r2SCAN run on SrMgZnGa2 (I-4m2) finished: number of electrons in occupied 3d states per Zn atom = 10, EF-referenced center of mass of the occupied Zn 3d partial DOS = -7.15 eV, number of electrons in occupied 4s states per Ga atom = 1.5, EF-referenced center of mass of the occupied Ga 4s partial DOS = -6.22 eV, number of electrons in occupied 4p states per Ga atom = 3.2, EF-referenced center of mass of the occupied Ga 4p partial DOS = -1.94 eV
r2SCAN+U run on Cu2V3Sb(PO4)6 (P1) finished: number of electrons in occupied 3d states per Cu atom = 9.4, EF-referenced center of mass of the occupied Cu 3d partial DOS = -2.32 eV, number of electrons in occupied 3d states per V atom = 3.0, EF-referenced center of mass of the occupied V 3d partial DOS = -2.94 eV, number of electrons in occupied 5s states per Sb atom = 0.6, EF-referenced center of mass of the occupied Sb 5s partial DOS = -12.45 eV
r2SCAN+rVV10 run on SnNb2Te4 (P2_1/c) finished: number of electrons in occupied 5s states per Sn atom = 1.4, EF-referenced center of mass of the occupied Sn 5s partial DOS = -8.16 eV, number of electrons in occupied 5p states per Sn atom = 2.5, number of electrons in occupied 4d states per Nb atom = 4.4, EF-referenced center of mass of the occupied Nb 4d partial DOS = -2.69 eV, number of electrons in occupied 5s states per Te atom = 1.8
r2SCAN run on ZnIn8Sn2 (C2/m) finished: number of electrons in occupied 3d states per Zn atom = 10, EF-referenced center of mass of the occupied Zn 3d partial DOS = -7.54 eV, number of electrons in occupied 5s states per In atom = 1.4, EF-referenced center of mass of the occupied In 5s partial DOS = -4.58 eV, number of electrons in occupied 5p states per In atom = 1.8, EF-referenced center of mass of the occupied In 5p partial DOS = -3.65 eV
r2SCAN+U run on Tl2CoNp3O12 (P-1) finished: number of electrons in occupied 6d states per Np atom = 1.7, Np 6d-band center vs. VBM (occupied states) = -3.59 eV, number of electrons in occupied 5f states per Np atom = 3.6, Np 5f-band center vs. VBM (occupied states) = -1.80 eV, number of electrons in occupied 2p states per O atom = 4.5, O 2p-band center vs. VBM (occupied states) = -2.47 eV
r2SCAN run on BaNb2F11 (Ibam) finished: number of electrons in occupied 5p states per Ba atom = 5.9, EF-referenced center of mass of the occupied Ba 5p partial DOS = -13.07 eV, number of electrons in occupied 4d states per Nb atom = 2.3, EF-referenced center of mass of the occupied Nb 4d partial DOS = -7.40 eV, number of electrons in occupied 2p states per F atom = 5.5, EF-referenced center of mass of the occupied F 2p partial DOS = -6.64 eV
r2SCAN run on Y5GeS5 (C2/m) finished: number of electrons in occupied 4d states per Y atom = 1.9, number of electrons in occupied 4s states per Ge atom = 1.3, EF-referenced center of mass of the occupied Ge 4s partial DOS = -8.62 eV, number of electrons in occupied 4p states per Ge atom = 3.3, EF-referenced center of mass of the occupied Ge 4p partial DOS = -2.00 eV, number of electrons in occupied 3p states per S atom = 4.7
r2SCAN run on Ra2EuB6O12 (R-3) finished: number of electrons in occupied 2p states per O atom = 4.4, EF-referenced center of mass of the occupied O 2p partial DOS = -7.30 eV
r2SCAN run on NiCu3 (Cmmm) finished: number of electrons in occupied 3d states per Ni atom = 8.9, EF-referenced center of mass of the occupied Ni 3d partial DOS = -1.67 eV, number of electrons in occupied 3d states per Cu atom = 9.8, EF-referenced center of mass of the occupied Cu 3d partial DOS = -3.00 eV
r2SCAN+U run on Na4FePtO6 (C2) finished: number of electrons in occupied 3d states per Fe atom = 5.6, EF-referenced center of mass of the occupied Fe 3d partial DOS = -5.97 eV, number of electrons in occupied 5d states per Pt atom = 7.5, EF-referenced center of mass of the occupied Pt 5d partial DOS = -4.10 eV, number of electrons in occupied 2p states per O atom = 5.1, EF-referenced center of mass of the occupied O 2p partial DOS = -2.76 eV
r2SCAN run on Sc2Mg2AgAu2Zn (P-4m2) finished: number of electrons in occupied 3d states per Zn atom = 10, EF-referenced center of mass of the occupied Zn 3d partial DOS = -7.49 eV
r2SCAN run on YRhIn2 (Cmcm) finished: number of electrons in occupied 5p states per In atom = 2.2, EF-referenced center of mass of the occupied In 5p partial DOS = -2.92 eV
r2SCAN run on Mg2Pd6BP (P-1) finished: number of electrons in occupied 4d states per Pd atom = 9.3, EF-referenced center of mass of the occupied Pd 4d partial DOS = -3.51 eV, number of electrons in occupied 2p states per B atom = 2.5, EF-referenced center of mass of the occupied B 2p partial DOS = -4.72 eV, number of electrons in occupied 3p states per P atom = 3.7, EF-referenced center of mass of the occupied P 3p partial DOS = -5.12 eV
r2SCAN run on Tm3Ir4Ge13 (Pm-3n) finished: number of electrons in occupied 4p states per Ge atom = 2.6, EF-referenced center of mass of the occupied Ge 4p partial DOS = -3.86 eV
r2SCAN run on NdIr2Si2 (P4/nmm) finished: number of electrons in occupied 5d states per Nd atom = 2.3, EF-referenced center of mass of the occupied Nd 5d partial DOS = -2.92 eV, number of electrons in occupied 5d states per Ir atom = 8.1, EF-referenced center of mass of the occupied Ir 5d partial DOS = -3.37 eV, number of electrons in occupied 3p states per Si atom = 2.7, EF-referenced center of mass of the occupied Si 3p partial DOS = -4.12 eV
r2SCAN+rVV10 run on C21H12OS2 (P2/c) finished: number of electrons in occupied 3p states per S atom = 3.6, S 3p-band center vs. VBM (occupied states) = -4.34 eV
r2SCAN+rVV10 run on SrCuInTe3 (P2_1/m) finished: number of electrons in occupied 3d states per Cu atom = 9.8, Cu 3d-band center vs. VBM (occupied states) = -2.47 eV, number of electrons in occupied 5s states per In atom = 1.1, In 5s-band center vs. VBM (occupied states) = -6.33 eV, number of electrons in occupied 5p states per In atom = 1.7, number of electrons in occupied 5s states per Te atom = 1.8
r2SCAN run on ScPtIn4 (Cmcm) finished: number of electrons in occupied 5p states per In atom = 2.1, EF-referenced center of mass of the occupied In 5p partial DOS = -3.65 eV
r2SCAN run on CdZnGe2P4 (I-4) finished: number of electrons in occupied 4d states per Cd atom = 10, Cd 4d-band center vs. VBM (occupied states) = -8.39 eV, number of electrons in occupied 3d states per Zn atom = 10, Zn 3d-band center vs. VBM (occupied states) = -6.87 eV, number of electrons in occupied 4s states per Ge atom = 1.3, Ge 4s-band center vs. VBM (occupied states) = -9.94 eV
r2SCAN+rVV10 run on C4H2O4Pb (P2_1/c) finished: number of electrons in occupied 2p states per C atom = 2.4, C 2p-band center vs. VBM (occupied states) = -5.01 eV, number of electrons in occupied 2p states per O atom = 4.7, O 2p-band center vs. VBM (occupied states) = -3.17 eV
r2SCAN run on Au2AlSn (R-3m) finished: number of electrons in occupied 5d states per Au atom = 9.6, EF-referenced center of mass of the occupied Au 5d partial DOS = -5.00 eV, number of electrons in occupied 3p states per Al atom = 2.2, EF-referenced center of mass of the occupied Al 3p partial DOS = -4.28 eV, number of electrons in occupied 5s states per Sn atom = 1.7, EF-referenced center of mass of the occupied Sn 5s partial DOS = -6.91 eV
r2SCAN+U run on Bi2MnScO6 (C2/c) finished: number of electrons in occupied 6s states per Bi atom = 1.7, Bi 6s-band center vs. VBM (occupied states) = -8.59 eV, number of electrons in occupied 6p states per Bi atom = 1.4, Bi 6p-band center vs. VBM (occupied states) = -3.82 eV, number of electrons in occupied 3d states per Mn atom = 4.9, Mn 3d-band center vs. VBM (occupied states) = -3.48 eV
r2SCAN run on AgVWO6 (P-31c) finished: number of electrons in occupied 2p states per O atom = 4.8, O 2p-band center vs. VBM (occupied states) = -4.03 eV
r2SCAN+rVV10 run on Cs3Pb2I4Cl3 (Imm2) finished: number of electrons in occupied 5p states per Cs atom = 6.0, Cs 5p-band center vs. VBM (occupied states) = -7.89 eV, number of electrons in occupied 6s states per Pb atom = 2.0, Pb 6s-band center vs. VBM (occupied states) = -6.91 eV, number of electrons in occupied 6p states per Pb atom = 1.5, number of electrons in occupied 5p states per I atom = 5.5
r2SCAN run on Cu6GaGe (P-6m2) finished: number of electrons in occupied 3d states per Cu atom = 9.7, EF-referenced center of mass of the occupied Cu 3d partial DOS = -3.40 eV, number of electrons in occupied 4s states per Ga atom = 1.4, EF-referenced center of mass of the occupied Ga 4s partial DOS = -7.22 eV, number of electrons in occupied 4p states per Ga atom = 2.9, EF-referenced center of mass of the occupied Ga 4p partial DOS = -3.95 eV
r2SCAN run on Mg4AgIn3 (P4/mmm) finished: number of electrons in occupied 4d states per Ag atom = 9.9, EF-referenced center of mass of the occupied Ag 4d partial DOS = -5.57 eV, number of electrons in occupied 5s states per In atom = 1.5, EF-referenced center of mass of the occupied In 5s partial DOS = -5.41 eV, number of electrons in occupied 5p states per In atom = 2.8, EF-referenced center of mass of the occupied In 5p partial DOS = -3.00 eV
r2SCAN run on Ca3Pd4Si4 (Immm) finished: number of electrons in occupied 4d states per Pd atom = 9.4, EF-referenced center of mass of the occupied Pd 4d partial DOS = -3.81 eV, number of electrons in occupied 3p states per Si atom = 3.2, EF-referenced center of mass of the occupied Si 3p partial DOS = -3.00 eV
r2SCAN+U run on Ba2CoO4 (Pnma) finished: number of electrons in occupied 5p states per Ba atom = 5.9, Ba 5p-band center vs. VBM (occupied states) = -10.89 eV, number of electrons in occupied 3d states per Co atom = 6.7, Co 3d-band center vs. VBM (occupied states) = -4.92 eV, number of electrons in occupied 2p states per O atom = 5.2, O 2p-band center vs. VBM (occupied states) = -1.88 eV
r2SCAN+rVV10 run on C11H13ClN2O5S (P-1) finished: number of electrons in occupied 2p states per N atom = 2.6, N 2p-band center vs. VBM (occupied states) = -5.53 eV, number of electrons in occupied 3p states per S atom = 1.5, S 3p-band center vs. VBM (occupied states) = -6.99 eV, number of electrons in occupied 3p states per Cl atom = 5.1, Cl 3p-band center vs. VBM (occupied states) = -2.23 eV
r2SCAN+rVV10 run on Cs2PbCl6 (Fm-3m) finished: number of electrons in occupied 5p states per Cs atom = 6.0, Cs 5p-band center vs. VBM (occupied states) = -5.59 eV, number of electrons in occupied 6s states per Pb atom = 1.3, Pb 6s-band center vs. VBM (occupied states) = -7.51 eV, number of electrons in occupied 6p states per Pb atom = 1.7, number of electrons in occupied 3p states per Cl atom = 5.5
r2SCAN run on Sr2Ni12P7 (P-6) finished: number of electrons in occupied 3d states per Ni atom = 8.9, EF-referenced center of mass of the occupied Ni 3d partial DOS = -2.34 eV, number of electrons in occupied 3p states per P atom = 4.0, EF-referenced center of mass of the occupied P 3p partial DOS = -5.02 eV
r2SCAN+rVV10 run on C5H10N2O5 (C2/c) finished: number of electrons in occupied 2p states per N atom = 4.2, N 2p-band center vs. VBM (occupied states) = -4.47 eV